DFT results

Calculations on one impact of a neutral 35 eV Ar atom on initially bare Si(100), with buckled dimers (p(2×2)), after adding 10.2 Cl per nm² (incident along the normal, aimed at a point 0.1 Å from the highest Si atom, on a line that passes 1.85 Å from Cl 1.0 Å above the top and 0.10 Å from Si at the top, slab at 0 K) with r²SCAN+rVV10 on r²SCAN geometries (remark: not checked against measurements; one trajectory, not a mean) yield a lasting change in total energy on going from the undisturbed target and free incident particle to the relaxed target plus any departed particles at rest of 1.92 eV.